DFT results

α-cristobalite SiO2(101) with 4.9 single silanols per nm², band of the bend of OH bonded to Si (mixed with the bend of OH bonded to Ge; the higher in wavenumber of 2 such; one mode per cell) at the reacting site before the step Ge-O-H* + HfCl4 → Ge-O-HfCl3* + HCl (earlier: GeCl4 binds at O-H and loses Cl as HCl, then H2O replaces the grafted group's Cl with OH, releasing HCl (three times)), 1.6 nm² cell / DFT-PBEsol (remark: such values missed their lab check in r2SCAN+rVV10) / wave number (harmonic): 1061 cm⁻¹